K2NaInF6 (Fm-3m) by r²SCAN -> energy of formation -3.00 eV/atom